Computed values

| crystal | case | method | remark | result |
|---|---|---|---|---|
| amorphous InGaZnO4 | Ga atom (bonded to 4 O at 1.83 to 1.93 Å) (the lower in coupling of 2 such), defect-free, quenched sample 3 | LAK on r²SCAN geometries | such values missed their lab check; a learned potential made the glass | ⁷¹Ga quadrupolar coupling constant C_Q 10.7 MHz |
| (101)-oriented α-cristobalite SiO2 capped with 4.9 NH2 per nm² of surface | HfCl4 adsorbed, 1.63 nm² of surface per supercell | transition-state theory on rev-vdW-DF2//r²SCAN+rVV10 | not checked against measurements; the slab has a lower form; the surface is metastable, as it has a lower form | Arrhenius desorption activation energy of the intact molecule at 250 °C 1.31 eV; log10 of the first-order rate constant for molecular desorption in s⁻¹ at 150 °C 1.9; log10 of the first-order rate constant for molecular desorption in s⁻¹ at 250 °C 5.0; log10 of the first-order rate constant for molecular desorption in s⁻¹ at 350 °C 7.0; log10 of the first-order rate constant for molecular desorption in s⁻¹ at 450 °C 8.4 |